Computed values

| Formula | System | Method | Remark | Result |
|---|---|---|---|---|
| m-ZrO2 (111) slab in vacuum (P21/c, 5 cation layers) | with 3 HCl taken up on each face per 49 Å² cell | r2SCAN+rVV10 | not checked against measurements; sensitive to the arrangement of H; the k-mesh can miss a band edge | χ (bulk CBM, two-surface average) 4.91 eV |
| amorphous gallium zinc oxide with an atomic Ga:Zn ratio of 1:1 | O atom (bonded to 3 Ga; 2.76 Å from the defect) at an O vacancy (charge 0; the missing O was bonded to 1 Ga and 2 Zn; nearest metals Ga at 1.4 Å, Zn at 1.5 Å, Zn at 1.8 Å, Ga at 3.3 Å and Ga at 3.4 Å) | r2SCAN | not checked against measurements; a learned potential made the glass; with the core hole its sign may differ | initial-state O 1s binding energy relative to the average for oxygen in the defect-free film 0.12 eV; defect-induced initial-state shift in the O 1s binding energy of the same atom -0.09 eV |